First-principles data

formula, symmetry, functional, magnetic moment [Bohr magnetons per atom]
PaY2Rb2S6, No. 12, r2SCAN+rVV10, 0.09
Pu4LaS5, No. 12, DFT-r2SCAN, 0.00
NiCuCs2Cl6, No. 139, r2SCAN+U+rVV10, 0.00
ordered La4Sb1.5P1.5, No. 5, r2SCAN+rVV10, 0.04
MnLiCs2Br6, No. 164, r2SCAN+U+rVV10, 0.40
Fe3VTa4, No. 47, DFT-r2SCAN, 0.00
PuCdLiO5, No. 15, DFT-r2SCAN, 0.00
Cs2Cu3FeF12, P1, r2SCAN+U, 0.00
KLaPuCl6, P-31c, r2SCAN+rVV10, 0.67
V2PaBa3O9, No. 8, r2SCAN+U, 0.20
Np3Cs4Si4O17, No. 12, r2SCAN+U, 0.11
FeCo4CuSe8, No. 216, DFT-r2SCAN, 0.00
PtNiCo4, No. 191, DFT-r2SCAN, 1.52
Rh7Sr4P6, No. 229, DFT-r2SCAN, 0.00
CuS2O5, No. 15, r2SCAN+rVV10, 0.00
TiCoRbS3, No. 11, DFT-r2SCAN, 0.00